DFT results

formula, symmetry, case, theory, remark, result
orthorhombic yttrium orthocobaltite, -, V_Y center, r2SCAN with HSE06 band edges, further charges may be stable, emission bandwidth at room temperature for hole capture by a center of charge 0 0.28 eV
BaZn3Sn4O12, Im-3, V_O center, r2SCAN with HSE06 band edges, further charges may be stable, emission bandwidth at room temperature for hole capture by a center of charge 0 0.57 eV
α-molybdic oxide, Pnma, "V_O center, Wyckoff position 4c at (0.23, 0.25, 0.03)", HSE06, further charges may be stable, emission bandwidth at room temperature for hole capture by a center of charge +1 0.54 eV
BaThBr6, Pmma, La_Ba center, r2SCAN+rVV10 with HSE06 band edges, "further charges may be stable; Its formation energy is below zero at every Fermi level, so either the crystal takes up this defect in bulk, or a competing phase that would limit it isn't listed", emission bandwidth at room temperature for hole capture by a center of charge 0 0.41 eV
Bi4(P2Se6)3, P-1, "Sb on Se's site, site 2i at 0.39 0.83 0.93", r2SCAN+rVV10 with HSE06 band edges, further charges may be stable, emission FWHM at room temperature for electron capture in charge state 0 0.32 eV
baddeleyite (zirconium oxide), -, Cr_i center, r2SCAN with HSE06 band edges, further charges may be stable, emission FWHM at room temperature for electron capture in charge state +3 0.71 eV
lime (calcia), -, Mg_Ca center, r2SCAN with HSE06 band edges, -, emission FWHM at room temperature for electron capture in charge state +1 0.58 eV
10H-zinc(II) sulfide, -, "Cu_Zn center, 2b site (1/3, 2/3, 0.4)", r2SCAN with HSE06 band edges, -, emission FWHM at room temperature for electron capture in charge state 0 0.27 eV
Li4UO5, I4/m, Co_U center, r2SCAN with HSE06 band edges, further charges may be stable, emission FWHM at room temperature for electron capture in charge state -1 0.62 eV
quartz-type boron arsenate, -, Si_As center, r2SCAN with HSE06 band edges, further charges may be stable, emission FWHM at room temperature for electron capture in charge state 0 0.90 eV
Mg2HgSe3, Cc, Se on Hg's site, r2SCAN+rVV10 with HSE06 band edges, further charges may be stable, emission FWHM at room temperature for electron capture in charge state +1 0.45 eV
AlSiO3, P-31m, F on O's site, r2SCAN with HSE06 band edges, -, emission bandwidth at room temperature for hole capture by a center of charge 0 0.89 eV
MgZn7Se8, F-43m, Ta_Mg center, r2SCAN with HSE06 band edges, further charges may be stable, emission FWHM at room temperature for electron capture in charge state +2 0.28 eV
Ruddlesden-Popper Ba2SnO4, I4/mmm, Ba vacancy, r2SCAN with HSE06 band edges, -, emission FWHM at room temperature for electron capture in charge state -1 0.58 eV
CaFe2O4-type strontium scandate, -, "V_Sc center, Wyckoff position 4c at (0.07, 0.25, 0.39)", r2SCAN with HSE06 band edges, further charges may be stable, emission FWHM at room temperature for electron capture in charge state -2 0.64 eV
scandium orthoniobate, Pnc2, "V_O center, Wyckoff position 4c at (0.19, 0.21, 0.29)", r2SCAN with HSE06 band edges, further charges may be stable, emission bandwidth at room temperature for hole capture by a center of charge +1 0.65 eV